With LAK on r2SCAN geometries, we obtain for an O atom (bonded to 2 Ga and 2 Zn; 4.00 Å from the defect) at interstitial H (charge -1; as H on metal; nearest metals In at 1.8 Å, In at 1.8 Å, Ga at 2.7 Å, Ga at 3.1 Å and In at 3.2 Å) in amorphous InGaZnO4 (remark: such values missed their lab check; a learned potential made the glass; usually not the lowest form at this charge) a quadrupole coupling C_Q of ¹⁷O of 2.97 MHz.